{"compound": "C13H23BrO", "space_group": "P21, No. 4", "method": "HSE06", "calculated smallest valence-to-conduction band separation at the same k-point [eV]": 5.55, "bandgap calculated with spin–orbit coupling (SOC) [eV]": 5.55}